First-principles data

NaSi$_{2}$N$_{3}$ in Cmc2$_{1}$ was studied in r2SCAN+rVV10, where its magnetization M equals 0.00 μB/atom.
LiTaN$_{2}$ in P$\bar{6}$m2 was studied in r2SCAN+rVV10, where its magnetization M equals 0.00 μB/atom.
Within r²SCAN, Si$_{35}$BC$_{35}$N in P31m is found to have a magnetization M of 0.00 μB/atom.
Within GGA-PBE, Heusler Cu$_{2}$ZrAl in Fm$\bar{3}$m is found to have a magnetization M of 0.00 μB/atom.
Ba2TaN3 in C2/c was studied in r2SCAN+rVV10, where its magnetization M equals 0.00 μB/atom.
Within HSE, Bi2ZrMoO8 in C2 is found to have a magnetization M of 0.00 μB/atom.
Sr$_{3}$SiO in Imma was studied in r²SCAN, where its magnetization M equals 0.00 μB/atom.
LiSrGaN$_{2}$ in P2/m was studied in r2SCAN+rVV10, where its magnetization M equals 0.00 μB/atom.
Within r²SCAN, NaLiGa$_{2}$S$_{4}$ in I$\bar{4}$ is found to have a magnetization M of 0.00 μB/atom.
Ba$_{4}$Hf$_{3}$PoO$_{12}$ in R$\bar{3}$ was studied in HSE, where its magnetization M equals 0.00 μB/atom.
YGaAl in P$\bar{6}$m2 was studied in r2SCAN+rVV10, where its magnetization M equals 0.00 μB/atom.
Within r²SCAN, KSrTa2O6 in P4/mmm is found to have a magnetization M of 0.00 μB/atom.
Within r2SCAN+rVV10, TlPd$_{3}$O$_{4}$ in Fm$\bar{3}$m is found to have a magnetization M of 0.00 μB/atom.
Cs$_{2}$Ni$_{3}$S$_{4}$ in P6$_{3}$/mmc was studied in r²SCAN, where its magnetization M equals 0.00 μB/atom.